Calculated properties

orthorhombic Zn2SiS2 in Pmn21, No. 31 by G0W0 with spin-orbit coupling → computed band gap 2.0 eV
CdSiP2 in I-42d by an optimally tuned hybrid with spin-orbit coupling → computed band gap 2.1 eV; vs measured: band gap 2.2 eV
rhombohedral ScTaBe7 in R-3m, No. 166 by r²SCAN → computed band gap 0.0 eV
rhombohedral Cu6HfTaTe7I in R3m, No. 160 by HSE06 → computed band gap 1.8 eV
trigonal Na2Cd3SnO6 in P3112, No. 151 by HSE06 → computed band gap 2.3 eV
CaCu2 in P63/mmc by r²SCAN → computed band gap 0.0 eV
rhombohedral BiAlCl6 in R3, No. 146 by r²SCAN → computed band gap 4.0 eV
monoclinic BaMg2Ga2N4 in Cm, No. 8 by G0W0 with spin-orbit coupling → computed band gap 3.5 eV
monoclinic HfO2 (hafnium oxide) in C2/m, No. 12 by r²SCAN → computed band gap 5.5 eV; vs measured: HfO2 (phase not stated): band gap 5.6 eV (approximate, gate dielectric)
rhombohedral LiPbZrVO6 in R3, No. 146 by HSE06 → computed band gap 2.7 eV
triclinic LiLu2AgMg8S12 in P1, No. 1 by HSE06 → computed band gap 3.5 eV
Mg2SnO4 in P4122 by G0W0 with spin-orbit coupling → computed band gap 5.8 eV